First-principles data

Crystal, System, Functional, Remark, lg of the Ru(0001)/fluorinated SiO2 uptake rate ratio at 150 °C, lg of the Ru(0001)/fluorinated SiO2 uptake rate ratio at 250 °C, lg of the Ru(0001)/fluorinated SiO2 uptake rate ratio at 350 °C
bare Ru(0001) against amorphous SiO2 having 4.1 F·nm⁻², "initial uptake of (1-ethyl-1,4-cyclohexadiene)(ethylbenzene)ruthenium with no inhibitor, precursor at 10 Pa", transition-state theory on rev-vdW-DF2//r2SCAN+rVV10 (no better than guessing on published processes), "this method missed its lab check on sticking probabilities; first steps on ideal surfaces, not a film's selectivity; one patch of a glass that a learned potential made; the slab has a lower form; this approach missed its lab check on selectivity; uptake on Ru(0001) may be too high; uptake on fluorinated SiO2 is rough", 34.0, 27.2, 22.6